DFT results

* Sm2GaSbO7 [Imma, orthorhombic]: HSE06 (remark: 4f levels left out) theoretical band gap 4.17 eV
* Ca5GeSb2 [Pnma, orthorhombic]: r2SCAN+rVV10 nearest-neighbour Ca–Ge distance 2.91 Å, nearest-neighbour Ca–Sb distance 3.23 Å
* MgRh2Zn [Fm-3m, cubic]: r²SCAN ε_1 at 633 nm -2.8, imaginary part of the dielectric function at 633 nm 9.0
* Sc2Pt4AlSi [Amm2, orthorhombic]: r²SCAN absorptive part of the interband relative permittivity at 0.5 eV 22, absorptive part of the interband relative permittivity at 0.75 eV 18, absorptive part of the interband relative permittivity at 1 eV 14, absorptive part of the interband relative permittivity at 1.25 eV 12, absorptive part of the interband relative permittivity at 1.5 eV 17, absorptive part of the interband relative permittivity at 2 eV 20
* V5Cr4Ir [P4/mmm, tetragonal]: r²SCAN heat of formation -0.14 eV/atom
* Ba3SrPd [Pmn21]: r2SCAN+rVV10 ρλ product along the least favorable axis 131 ×10⁻¹⁶ Ω m², spin polarization P of the electric current -10 %
* Sn(PF6)F [P1, triclinic]: r2SCAN+SOC valence-band spin splitting 0.00 meV, conduction-electron spin splitting 0.00 meV, conduction-band spin-splitting constant α 0.07 eV Å
* TiZn2Ga [P4/mmm]: r²SCAN ε_1 at 633 nm 6.7, imaginary part of the dielectric function at 633 nm 18